Crystal; Space group; System; Functional; Remark; Result
(0001)-oriented wurtzite-type ZnO between N-terminated MoN(0001) electrodes at zero bias; -; single-domain ferroelectric 8 cation planes thick, misfit taken up by straining NiAs-type MoN, abrupt interfaces, P directed from plane 1 toward the opposite interface; r2SCAN+rVV10; "not checked against measurements; an electrode reconstructed"; "mean QTAIM charge of the cations in cation plane 1 1.33 e; mean QTAIM charge of the cations in cation plane 2 1.31 e; mean QTAIM charge of the cations in cation plane 3 1.27 e; mean QTAIM charge of the cations in cation plane 4 1.27 e; mean QTAIM charge of the cations in cation plane 5 1.27 e; mean QTAIM charge of the cations in cation plane 6 1.27 e"
gaseous NH2Br; -; name: bromoamine; binary-encounter-Bethe (BEB) theory on G0W0 levels//ωB97X-D3(BJ); this method missed its lab check; peak electron-impact TICS 7.01 Å²
bare β-Ga2O3(010); -; "F atom (bonded to Mo; F-Mo 1.81 Å; one of 2 alike) of intact adsorbed MoF6, coverage 0.73 per nm²"; r2SCAN ΔSCF on r2SCAN+rVV10 geometries; "not checked against measurements; the surface is metastable, as it has a lower form; partly dissociated, with a bond stretched by over 18%; at best metastable, as a reacted form is lower; a bond of the surface opens; less sure, as electrons probably drifted into a level that the hole pulls down"; "E_B(F 1s) − E_B(F 1s, F bonded to Mo in MoF6 gas) -2.20 eV; screening contribution to the F 1s binding energy shift with respect to F bound to Mo in gaseous MoF6 -1.48 eV"
α-Al2O3(0001) (initially bare) modified by replacing O with 2 F, 5.1 nm⁻²; -; recoil ejection of AlF from the surface, E_kick = 16.07 eV away from the surface along its normal, on AlF as a whole incl. bridging ligands, single run, 2 Al-O, 2 Al-F and 1 F-Al anchoring bonds, Al 1.70 Å below the topmost atom, 1.37 nm² cell, 0 K, fragment tracked as kicked atoms with attached ligands, dissociated ones removed; r2SCAN molecular dynamics; -; "maximum restoring force on the departing fragment 10.49 eV/Å; rise of the leaving fragment at the point of greatest force pulling it back 0.70 angstrom"
initially clean buckled-dimer Si(100)-p(2×2) with 10.2 Cl atoms added per nm²; -; one impact of a neutral 25 eV Kr atom, 0° incidence, line of flight 1.55 Å from Cl located 0.7 Å under the top and 1.81 Å from Cl located 1.9 Å under the top, surface temperature 0 K, at the frame of greatest force on the projectile; RPBE on r2SCAN geometries; "not checked against measurements; one trajectory, not a mean"; potential energy V (zero for the slab at rest with the projectile far away) 5.06 eV
amorphous In-Ga-Zn-O (In:Ga:Zn = 2:1:3); -; Ga atom (bonded to 5 O at 1.87 to 2.06 Å), melt-quench model no. 6, without defects; LAK on r2SCAN geometries; "such values missed their lab check; a learned potential made the glass"; C_Q(⁷¹Ga) -12.7 MHz
cubic diamond (carbon); -; Mg-vacancy complex (MgC–VC), N↑ − N↓ equivalent to 3 μB at q = -1 and 2 μB at q = -2; DD-r2SCAN; "the spin is unsure; such values missed their lab check"; "vertical emission energy for radiative electron capture at charge state -1 2.21 eV; vertical photoionization energy for electron emission from charge state -2 2.45 eV; vertical emission energy for radiative hole capture at charge state -2 3.14 eV; optical ionization energy (vertical) for hole detrapping from charge -1 3.38 eV"
the reaction SiH3Cl* → SiH2Cl* + H* on Si-terminated TaSi2(10-12) precovered with 15.7 F per nm²; -; 1.53 nm² cell; rev-vdW-DF2; "this method missed its lab check on clean surfaces' barriers; the layer has a lower arrangement that the search missed; the surface itself rearranges; counts from the reactant's rearranged layer; the top may be too high, as its layer is in a higher form than the reactant's; the search may have missed a lower arrangement of the layer; may include a further rebuilding of the surface; the saddle is mainly another motion than the bond's breaking; it binds differently on the clean surface"; ΔE_TS relative to the clean surface (gas-phase reference for both) 1.73 eV
zinc-blende indium monophosphide; F-43m, no. 216; P antisite on the In site next to an In vacancy (PIn–VIn), charge 0, spin 1/2, about Cs symmetry, nucleus: P with 3 In at 2.55 to 2.56 Å, with the most spin; HSE06; a lower, rearranged state exists; "site spin magnetisation (Voronoi-cell integration) 0.757 electrons; s-orbital spin population in the atom's PAW sphere 0.021 electrons; N_p↑ − N_p↓ in the atom's PAW sphere 0.374 electrons; d-orbital spin population in the atom's PAW sphere -0.001 electrons"
α-gallium mononitride; -; Sc-on-Ga substitution next to a Ga vacancy (ScGa–VGa), charge 0, spin 3/2, about Cs symmetry, nucleus: Sc with 4 N at 1.99 to 2.11 Å, part of the defect, 4.63 Å from the atom with the most spin; PBEsol on HSE06 geometries; "not checked against measurements; the sign means little, as η is near 1"; nuclear quadrupole coupling constant of ⁴⁵Sc 12.2 MHz
HfZrO4; Pc; W on Hf's site next to interstitial H, net spin 1 μB at charge +2 and 2 μB at charge +1, in a metastable form at charge +1; DD-r2SCAN; "the pair isn't bound at some charges; such values missed their lab check"; "vertical emission energy for radiative electron capture at charge state +2 1.81 eV; vertical photoionization energy for electron emission from charge state +1 3.75 eV"
N at a subsurface interstitial site of W(100); -; N coverage of 1.2 atoms/nm², most favorable site at most 2.15 Å beneath the surface; BEEF-vdW on rescaled rev-vdW-DF2 geometries; the same calculation in rev-vdW-DF2 missed its lab check on pure metals; "solution energy of nitrogen with respect to gaseous NH3 less 3/2 H2 (exothermic negative) 1.50 eV; energy difference ΔE with respect to N at the surface adsorption site 2.61 eV"